{"compound": "thermal ALD of RuAl on Al-terminated RuAl(100) from Ru(EtCp)2, then Al(CH3)3", "system": "doses: 10 Pa for 2 s then 100 Pa for 10 s, with 5 s purges", "method": "a mean-field microkinetic model on r2SCAN+rVV10//rev-vdW-DF2 (worse than guessing on published processes)", "remark": "this model missed its lab check; depends on steps whose barriers are unknown; the model has no sink for the precursor's carbon, so any that stays limits growth; the cycles deposit an excess of the co-reactant's metal, with solid C favoured; the co-reactant alone keeps depositing its own metal", "net GPC (Al, 400 °C) [atoms/nm²]": 68, "net GPC (Ru, 400 °C) [atoms/nm²]": 0.00}
{"compound": "thermal ALD of RhAl on Al/Rh-terminated RhAl(110) from Rh(CH2CHCH2)(CO)2, then AlCl3, then H2", "system": "doses: 10 Pa for 2 s then 100 Pa for 10 s then 100 Pa for 10 s, with 5 s purges", "method": "a mean-field microkinetic model on optB88-vdW//rev-vdW-DF2 (worse than guessing on published processes)", "remark": "this model missed its lab check; the model has no sink for the precursor's carbon, so any that stays limits growth; self-limited growth, off the film's composition", "net GPC (Al, 200 °C) [atoms/nm²]": 0.19, "net GPC (Rh, 200 °C) [atoms/nm²]": 5.8, "net GPC (Al, 300 °C) [atoms/nm²]": 1.2, "net GPC (Rh, 300 °C) [atoms/nm²]": 7.1, "net GPC (Al, 400 °C) [atoms/nm²]": 1.5, "net GPC (Rh, 400 °C) [atoms/nm²]": 5.4}
{"compound": "thermal ALD of CuAl2 on Al-terminated θ-CuAl2(001) from Cu(acac)2, then Al(N(CH3)2)3, then H2", "system": "doses: 10 Pa for 2 s then 100 Pa for 10 s then 100 Pa for 10 s, with 5 s purges, acac: acetylacetonate", "method": "a mean-field microkinetic model on RPBE//rev-vdW-DF2 (worse than guessing on published processes)", "remark": "this model missed its lab check; the precursor already loosens a ligand as it lands; the model has no sink for the precursor's carbon, so any that stays limits growth; saturation is unsure, as dense layers rebuild the surface; no growth of CuAl2, with solid C favoured; that may be false, as this functional puts deposition too far uphill", "net GPC (Al, 200 °C) [atoms/nm²]": 0.00, "net GPC (Cu, 200 °C) [atoms/nm²]": 0.00}
{"compound": "thermally activated (plasma-free) ALD of NiAl on NiAl(110) exposing both Al and Ni, half-cycles in the order Ni(CO)4, Al(CH3)3", "system": "doses: 10 Pa for 2 s then 100 Pa for 10 s, with 5 s purges", "method": "a mean-field microkinetic model on RPBE//rev-vdW-DF2 (worse than guessing on published processes)", "remark": "this model missed its lab check; growth from the precursor alone may be false; the model has no sink for the precursor's carbon, so any that stays limits growth; saturation is unsure, as dense layers rebuild the surface; the cycles deposit an excess of the co-reactant's metal, with solid C favoured; the co-reactant alone keeps depositing its own metal", "net GPC (Al, 400 °C) [atoms/nm²]": 1.2, "net GPC (Ni, 400 °C) [atoms/nm²]": 0.00}
{"compound": "thermal ALD of TiAl on Al-terminated γ-TiAl(110) from TiCl4, then Al(N(CH3)2)3, then H2", "system": "doses: 10 Pa for 2 s then 100 Pa for 10 s then 100 Pa for 10 s, with 5 s purges", "method": "a mean-field microkinetic model on r2SCAN+rVV10//rev-vdW-DF2 (worse than guessing on published processes)", "remark": "this model missed its lab check; saturation is unsure, as dense layers rebuild the surface; the slab's lower magnetic state isn't used; no growth of TiAl, with solid TiC favoured; that may be false, as this functional puts deposition too far uphill; not yet steady; the outcome rests on a by-product's vapour pressure, which is very unsure", "net GPC (Al, 200 °C) [atoms/nm²]": 0.00, "net GPC (Ti, 200 °C) [atoms/nm²]": 0.00}
{"compound": "thermal ALD of IrAl on Al/Ir-terminated IrAl(110) from Ir(C2H4)2Cp, then Al(CH3)3", "system": "doses: 10 Pa for 2 s then 100 Pa for 10 s, with 5 s purges", "method": "a mean-field microkinetic model on rev-vdW-DF2 (worse than guessing on published processes)", "remark": "this model missed its lab check; the model has no sink for the precursor's carbon, so any that stays limits growth; no growth of IrAl, with solid C favoured; that may be false, as this functional puts deposition too far uphill", "net GPC (Al, 200 °C) [atoms/nm²]": 0.00, "net GPC (Ir, 200 °C) [atoms/nm²]": 0.00}
{"compound": "thermal ALD of Al3Ti on Al-terminated Al3Ti(110) from Ti(N(CH3)2)3Cp, then Al(N(CH3)2)3, then H2", "system": "doses: 10 Pa for 2 s then 100 Pa for 10 s then 100 Pa for 10 s, with 5 s purges", "method": "a mean-field microkinetic model on optB88-vdW//rev-vdW-DF2 (worse than guessing on published processes)", "remark": "this model missed its lab check; the model has no sink for the precursor's carbon, so any that stays limits growth; saturation is unsure, as dense layers rebuild the surface; no growth of Al3Ti, with solid TiC favoured; that may be false, as this functional puts deposition too far uphill", "net GPC (Al, 100 °C) [atoms/nm²]": 0.00, "net GPC (Ti, 100 °C) [atoms/nm²]": 0.00}
{"compound": "thermal ALD of Al3Ta on Al-terminated Al3Ta(110) using Ta(CH3O)5, Al(CH3)3 and H2 in sequence", "system": "doses: 10 Pa for 2 s then 100 Pa for 10 s then 100 Pa for 10 s, with 5 s purges", "method": "a mean-field microkinetic model on RPBE//rev-vdW-DF2 (worse than guessing on published processes)", "remark": "this model missed its lab check; the model has no sink for the precursor's carbon, so any that stays limits growth; saturation is unsure, as dense layers rebuild the surface; no growth of Al3Ta, with solid Al2O3 favoured; that may be false, as this functional puts deposition too far uphill; not yet steady", "net GPC (Al, 200 °C) [atoms/nm²]": 0.013, "net GPC (Ta, 200 °C) [atoms/nm²]": 0.044}